First-principles data

| compound | symmetry | method | result | observed |
|---|---|---|---|---|
| potassium zirconium oxide K$_{2}$Zr$_{3}$O$_{7}$ | P2$_{1}$/m, no. 11 | r2SCAN+rVV10 | net magnetic moment μ 0.0 μB per atom | - |
| Zr-Co-Sn compound ZrCoSn | P-62m, no. 189 | r2SCAN | crystallographic density D$_{x}$ 8.44 g/cc; formation energy with respect to competing phases 20 meV/atom; E$_{coh}$ 5.00 eV per atom; DOS at the Fermi level 0.22 per eV per atom | - |
| calcium ruthenium boride CaRuB$_{4}$ | Cmmm, no. 65 | r2SCAN | ρ(300 K) 28 uOhm cm | - |
| SnGeSe2 | Cm | r2SCAN | calculated Kane energy parameter of the lowest vertical band-to-band transition 1.12 eV | - |
| Mg$_{2}$TeI$_{2}$ | R-3m, no. 166 | r2SCAN+rVV10 | crystallographic density D$_{x}$ 4.61 g/cc; E$_{coh}$ 2.94 eV per atom | - |
| sodium silver niobium oxide NaAgNb$_{2}$O$_{6}$ | R3, no. 146 | r2SCAN | calculated E$_{g}$^dir 2.59 eV | - |
| lithium magnesium nitride (LiMgN) | P4/nmm, no. 129 | rev-vdW-DF2 | crystallographic density D$_{x}$ 2.67 g/cc; formation energy with respect to competing phases 162 meV/atom | LiMgN (antifluorite type): density 2.41 g/cm³ |
| lanthanum cobalt manganese oxide (La$_{2}$CoMnO$_{6}$) | C2/m, no. 12 | r2SCAN | electron effective mass m* 1.30 m0 | - |